CoCl2(10-14) with one added CoCl2 unit, reaction Co* + 2 Cl* + 2 Hhfac(g) → Co(hfac)2(g) + 2 HCl(g) at the added Co atom (originally bonded to 4 Cl), 1.49 nm² cell by HSE06-D3(BJ)//r2SCAN+rVV10 (remark: r2SCAN+rVV10 missed its lab check on which materials etch; another spin state is close in energy) → ΔE<sub>rxn</sub> per atom removed (overall reaction) 0.73 eV